With PBEsol, we obtain for LiCaYPd2 (Pnma) a bulk modulus B of 59 GPa.